Simulation summary

r2SCAN run on O interstitial near the amorphous Al2O3/amorphous InGaZnO4 interface, site in a-Al2O3 at 0.9 Å from interface no. 2, bound to 2 O in the +2 state and to 3 Al in the -2 state (remark: one site in one model; the glass itself may hold the carrier; not converged with the cell's size; the same calculation in HSE06 missed its lab check) finished: Et − Ev (0/-2), a-InGaZnO4 = 1.24 eV
PBEsol run on Nb segregated at the Σ3 (112)[1-10] symmetric tilt grain boundary in fcc Rh, 0.71 nm² per solute atom (remark: the same calculation in r2SCAN missed its lab check) finished: E_seg at the most favorable segregation site, relative to a substitutional site in bulk Rh (negative if bound) = 0.03 eV
PBEsol on HSE06 geometries run on cubic Y2O3 in Ia-3, Fe on Y's site, charge +2, spin 3/2, on the Y site with 6 O at a mean 2.28 Å, about S6 symmetry finished: total spin population on the Fe atoms = 2.52 electrons, total spin population on the O atoms = 0.44 electrons, total spin population on the Y atoms = 0.04 electrons
r²SCAN on r²SCAN+rVV10 geometries run on clean (100)-oriented TiN surface, surface Ti atom (bonded to 5 N, and to Si of the adsorbate; level with the adsorbate-free surface's top heavy atom) beside the adsorbed product of the step SiH4 → SiH3* + H*, areal coverage of 0.86 per square nanometer (remark: the program warned about the relaxation's electronic state; the product may have lower forms) finished: Bader charge on Ti in the ground state = 1.80 e, final-state Bader charge of Ti, including the core-hole charge = 1.41 e